DFT results

Crystal; Space group; Case; Functional; Remark; Result; measured
Zr3V3C; Fd-3m; Ti substituting for V (site 1 of 2), 1 in 12; r2SCAN; -; "cell parameter a 12.26 angstrom; average distance from the dopant site to its 6 nearest neighbors 2.706 angstrom; relative change in volume per atom 0.986 %"; -
ordered CsCl0.75Br0.25; #221; S replacing Br (SBr), substitution level 1/4; r2SCAN; -; "cell parameter a 7.079 angstrom; average distance from the dopant site to its 6 nearest neighbors 3.506 angstrom; relative change in volume per atom -0.571 %"; -
AlCMoNb; #186; Cr replacing Mo (CrMo), substitution level 1/8; r2SCAN; -; "cell parameter a 3.061 angstrom; c 13.56 angstrom; average distance from the dopant site to its 3 nearest neighbors 1.995 angstrom; relative change in volume per atom -0.910 %"; -
O3SiSr; #33; Sb replacing Si (SbSi), substitution level 1/8; HSE06; -; "cell parameter a 6.564 angstrom; b-axis lattice constant 11.35 angstrom; c 4.689 angstrom; average distance from the dopant site to its 4 nearest neighbors 1.957 angstrom; relative change in volume per atom 1.757 %"; -
Al7Cu; #225; Ag replacing Cu (AgCu), Ag doping level: 12.5%; r2SCAN; -; "cell parameter a 7.894 angstrom; average distance from the dopant site to its 12 nearest neighbors 2.845 angstrom; relative change in volume per atom 0.651 %"; -
S2Se4Sn2Zr; #156; Pb replacing Sn (PbSn) (next to 3 S and 3 Se), substitution level 1/8; r2SCAN+D3(BJ); -; "cell parameter a 3.779 angstrom; c 18.32 angstrom; average distance from the dopant site to its 6 nearest neighbors 2.727 angstrom; relative change in volume per atom 0.557 %"; -
21R-CSi; -; Pd replacing Si (PdSi) (site 7 of 7), Pd doping level: 4.76%; r2SCAN; -; "cell parameter a 3.091 angstrom; c 53.17 angstrom; average distance from the dopant site to its 4 nearest neighbors 2.065 angstrom; relative change in volume per atom 1.363 %"; -
Pt2PuSi2; #129; -; PBEsol; not the ground state; "cell parameter a 4.179 angstrom; c 9.782 angstrom; mass density 13.42 g cm⁻³; mean NN distance 2.561 angstrom; minimum nearest-neighbour distance 2.377 angstrom"; -
Al3InN3P; #6; -; r2SCAN; -; "cell parameter a 5.580 angstrom; b-axis lattice constant 3.367 angstrom; c 5.843 angstrom"; -
AlGe4Hf2; #115; W replacing Hf (WHf), substitution level 1/8; r2SCAN; -; "cell parameter a 3.723 angstrom; c 9.237 angstrom; average distance from the dopant site to its 10 nearest neighbors 2.790 angstrom; relative change in volume per atom -1.802 %"; -
AgCu5; Cmmm; -; r2SCAN; -; "cell parameter a 3.661 angstrom; b-axis lattice constant 10.97 angstrom; c 3.718 angstrom"; -
Au3CuPd2; #12; -; r2SCAN; -; "cell parameter a 4.090 angstrom; b-axis lattice constant 12.30 angstrom; c 7.470 angstrom"; -
CsNaHgTe2; C2/m; -; r2SCAN; -; "cell parameter a 7.104 angstrom; b-axis lattice constant 16.26 angstrom; c 6.990 angstrom"; -
O8W2Zr; #31; Ta replacing Zr (TaZr), substitution level 1/4; r2SCAN; -; "cell parameter a 5.897 angstrom; b-axis lattice constant 7.278 angstrom; c 9.159 angstrom; average distance from the dopant site to its 6 nearest neighbors 1.993 angstrom; relative change in volume per atom -1.333 %"; -
Lu2O3; R-3c; -; HSE06; -; "cell parameter a 5.648 angstrom; c 14.90 angstrom; mass density 9.630 g cm⁻³; mean NN distance 2.190 angstrom; minimum nearest-neighbour distance 2.190 angstrom"; Lu2O3 (phase not stated): density 9.42 g/cm³ (cubic)
monoclinic C5V6; #12; -; r2SCAN; -; "cell parameter a 5.090 angstrom; b-axis lattice constant 8.781 angstrom; c 5.067 angstrom; mass density 5.695 g cm⁻³; mean NN distance 1.959 angstrom; angle between the a and c axes of the conventional cell 109.7 °"; -